First-principles data

Crystal  Space group  Case  Functional  Remark  Result  observed
YZr4TiGe4  P4/m  -  LDA (VWN)  -  density of states within about 0.2 eV of the Fermi energy 0.954 states/eV per atom  -
ruthenium tetroxide (RuO4)  C2/c  +1% biaxial strain in the (001) plane  r²SCAN+D3(BJ)  -  strain energy -0.003 meV/atom; average in-plane stress (σ_xx + σ_yy)/2 (tensile > 0) 0.312 GPa  -
Hf2ReCo3  P63/mmc  -  TM  doubtful: it includes the strain energy of another functional's geometry  heat of formation -0.4 eV atom⁻¹  -
Sb2SeO6  Ccce  -  DFT-PBEsol  -  volume per atom 13 Å3/atom  -
ordered Mg0.25Hg0.25Zn0.5Te0.25Se0.75  Cm  +3% biaxial strain in the (001) plane  DFT-HSE06  -  volume per atom 27 Å3/atom  -
SrMg2NiF8  P2/m  -  HISS  doubtful  effective mass of electrons 3.96 mₑ  -
gold (Au)  P6/mmm  -  DFT-HSE06  -  calculated energy band gap 0.0 eV  Au (phase not stated): band gap = 0 eV (a metal, no gap)
lonsdaleite silicon  -  +0.75% shear strain between [11-20] and [0001]  sX-LDA  -  calculated energy band gap 0.7 eV  unstrained Si (4H, P63/mmc): optical gap = 1.2 eV (single crystal)
CoNi  R-3m  -  MS1  -  volume per atom 10 Å3/atom  -
GdNiBi2  P4/nmm  -  DFT-PBEsol  -  density of states within about 0.2 eV of the Fermi energy 0.717 states/eV per atom; spin polarization near the Fermi level -15.57 %; largest single-site spin moment (m_max) 6.763 μ_B  -
tetragonal YNbO4  I41/a  -  DFT (LDA)  -  effective mass of electrons 2.03 mₑ  -
TaVGe  Imma  -  PET-OMat-S (machine-learned potential)  -  polycrystalline shear modulus in the Voigt-Reuss-Hill approximation 76.95 GPa; Hill Young's modulus E_H 202.8 GPa; Poisson's ratio (Voigt–Reuss–Hill average) 0.318; polycrystalline P-wave velocity 5.121 km/s; polycrystalline transverse sound velocity 2.645 km/s; Debye temperature from elastic constants 355.0 K  -